4H-SiC (P63mc), interstitial C, net spin 1 μB at charge +1 and 2 μB at charge 0 by HSE06 hybrid DFT (remark: the spin is unsure; such barriers missed their lab check, and real ones can be far lower) → classical capture barrier from the configuration-coordinate curves (electron capture at charge +1) 0.70 eV, Marcus capture barrier (electron capture at charge +1) 0.64 eV, Marcus capture barrier (hole capture at charge 0) 0.62 eV
H/Si(110), reaction H* + H* → H2(g) (recombinative desorption) at two bonded surface atoms (Ge-H and Ge-H), 1.25 nm² cell by rev-vdW-DF2//r2SCAN+rVV10 (remark: r2SCAN+rVV10 missed its lab check on barriers; a higher saddle may lie on the way; other bonds change too; the surface rearranged as it relaxed) → activation barrier 2.25 eV, reverse barrier (from the adsorbed products) 1.14 eV
bare Ru(0001), reaction Ru(dmbd)(CO)3 → Ru(dmbd)(CO)2* + CO* (Ru(dmbd)(CO)3 = tricarbonyl(2,3-dimethylbutadiene)ruthenium) at a full inhibitor layer of ethanol (bound by EtOH → C2H5O* + ½ H2; 5.7 per nm²), 1.57 nm² cell, gas at 10 Pa by transition-state theory on optB88-vdW//r2SCAN+rVV10 (remark: not checked against measurements; from a constrained structure, not a true saddle; the inhibitors move aside, over an unknown barrier; the top may be a constrained point on the way into the layer; with estimated vibrations) → log10 of the net rate per site in s⁻¹, ignoring competing reactions (150 °C) -11.4, log10 of the net rate per site in s⁻¹, ignoring competing reactions (250 °C) -10.0, log10 of the net rate per site in s⁻¹, ignoring competing reactions (350 °C) -10.7
adsorbed B atom on Mo(321) by r2SCAN+rVV10//rev-vdW-DF2 (remark: the same calculation in rev-vdW-DF2 missed its lab check) → formation energy (against BH3(g) and H2(g)) -1.43 eV
zincblende GaP, tin dopant on a gallium site by DD-RSH-CAM (remark: a lower state may be missing; a further charge may be stable; this method missed its lab check) → highest stable charge 1 e
Ti(NH3)I(ads) → Ti(NH3)(ads) + I(ads) on TiN(100) with mixed N/Ti termination by harmonic transition-state theory on RPBE//rev-vdW-DF2 → log10 of the forward rate constant in s⁻¹ (200 °C) 2.6, log10 of the forward rate constant in s⁻¹ (300 °C) 4.6, log10 of the forward rate constant in s⁻¹ (400 °C) 6.0
In4AsP3 (P-43m), interstitial Mo, an ordered alloy by DD-RSH-CAM (remark: a lower state may be missing; unreliable, as a larger cell changes the relaxation energy greatly; this method missed its lab check on levels) → relaxation energy (electron capture at charge +3) 0.16 eV, mean phonon energy (electron capture at charge +3) 19 meV
amorphous InGaZnO4 (cooled at 3 K/ps), In atom (neighbours O at 2.06, 2.11, 2.13, 2.20, 2.26 and 2.39 Å; nearest metal In at 3.07 Å; 5.12 Å from the defect) at an O vacancy (charge +1; the missing O was bonded to 1 In, 1 Ga and 2 Zn; nearest metals Ga at 1.8 Å, Zn at 2.1 Å, Zn at 2.5 Å, In at 2.6 Å and Ga at 3.5 Å) by HSE06 on r2SCAN geometries (remark: not checked against measurements; a learned potential made the glass; it may ionize in a larger cell; this method's Ga and In couplings were 30 to 70% too small in two measured radicals; the isotropic part lacks core polarization; this form is never the stable one in HSE06) → isotropic ¹¹⁵In hyperfine coupling 84.0 MHz, principal ¹¹⁵In hyperfine value (smallest in size) 82.0 MHz, principal ¹¹⁵In hyperfine value (middle in size) 82.0 MHz, principal ¹¹⁵In hyperfine value (largest in size) 88.0 MHz
diamond-cubic Ge (Fd-3m), vacancy of Ge, at the measured lattice, charge -1, spin 1/2, about Cs symmetry, nucleus: Ge with 3 Ge at 2.51 to 2.53 Å, 3.35 Å from the atom with the most spin by DD-PBE0 on HSE06 geometries (remark: probably depends on the cell's size; sensitive to the k-mesh) → net spin on the atom (in its Voronoi cell) 0.010 electrons
Si(100)-(2×1):H with H–Si–Si–H dimers, B atom (bonded to 4 H, and to Si of the surface) of intact adsorbed BH3, coverage 0.85 per nm² by r2SCAN on r2SCAN+rVV10 geometries → Bader charge of B (ground state) 1.70 e, Bader charge of B (with the core hole, counting its charge) -0.20 e, adsorbate's gain of Bader electrons with the core hole (which overstates the charge transfer) 0.28
Cu (Fm-3m, no. 225), pair of substitutional Ta and Cl atoms on the Cu sublattice, 108-site supercell, 2.48 Å apart, on lattice sites 2.53 Å apart, sharing 4 host neighbours by r2SCAN meta-GGA → change in the relaxation volume on pairing -0.3 Å³, largest displacement of a host atom 0.19 Å, Bader charge of Ta 1.21 e, shortest Ta-Cu distance 2.58 Å, displacement of Ta off the lattice site 0.05 Å, Bader charge of Cl -0.65 e
SiO2/Si0.75Ge0.25(001) strained to Si, O atom (bonded to 2 Si at 1.61 to 1.62 Å with an angle of 136°; 5.4 Å into the amorphous SiO2 from the interface) in a stack by HSE06 hybrid DFT (remark: one small model of the interface; the alloy is an ordered stand-in) → intrinsic-atomic-orbital (IAO) charge of O (ground state) -0.92 e
dissociation of adsorbed CCCCC into adsorbed CCCC and adsorbed C on the Si-terminated (112) surface of tetragonal WSi2 by harmonic transition-state theory on RPBE//rev-vdW-DF2 (remark: the surface itself rearranges; the saddle has no imaginary mode on a rigid slab) → log10 of the forward rate constant in s⁻¹ (200 °C) -4.2, log10 of the forward rate constant in s⁻¹ (300 °C) -1.1, log10 of the forward rate constant in s⁻¹ (400 °C) 1.1, log10 of the backward rate constant in s⁻¹ (300 °C, per site at unit coverages) 5.8
monoclinic (P21/c) Hf0.5Zr0.5O2 with Al on 6.25% of the cation sites and compensating vacancies on 1.56% of the O sites, clamped to the polar phase's (111) plane at -2% biaxial strain, in its own lowest orientation, one quasi-random Hf15Zr15Al2O63 cell by r2SCAN+rVV10 (remark: the monoclinic phase is strongly distorted) → effective coordination number of Al 4.9, mean bond length of Al 1.891 Å, effective coordination number of Hf 6.3, mean bond length of Hf 2.108 Å, effective coordination number of Zr 6.2, mean bond length of Zr 2.114 Å
Ce-alloyed polar Pca2₁ HfO2 with Ce on 6.25% of cation sites, (001) film at +2% biaxial strain, one quasi-random Hf30Ce2O64 cell, uniform polarization reversal with oxygen crossing the cation planes, through Pbcm by DFT (PBEsol) (remark: the same calculation in r2SCAN+rVV10 missed its lab check; real films switch at far lower fields) → intrinsic coercive field from the path's steepest slope (forward) 16.5 MV/cm, intrinsic coercive field from the path's steepest slope (backward) 16.5 MV/cm
clean Co(0001), ordered monolayer of the amine C8H19N (R-NH2 → RNH2*, R = octyl), 4.76 molecules per nm², 1 per cell by optB88-vdW on rev-vdW-DF2 geometries (remark: not checked against measurements) → reaction energy per molecule (from the uncoated surface and the gas, negative if favourable) -1.64 eV